| compound | symmetry | method | result |
|---|---|---|---|
| Cs3Na2SnP3 | Cmce | HSE06 | electronic permittivity 5.66; refractive index 2.38; birefringence 0.196; reflectance below the gap 0.167; electronic polarisability 40.5 Å³ per formula unit |
| Nd₂O₂S | P3̄m1 | r2SCAN | mean on site force constant (Nd) 205 N/m; mean on site force constant (O) 149 N/m; mean on site force constant (S) 104 N/m |